| Crystal | Symmetry | Method | Largest local d moment surviving at long times in the paramagnet [Bohr magnetons] | Largest instantaneous d-shell moment m_inst [Bohr magnetons] |
|---|---|---|---|---|
| tetragonal NbO₈Rb₃ | I4̄2m | PBEsol+DMFT | 0.000 | 1.302 |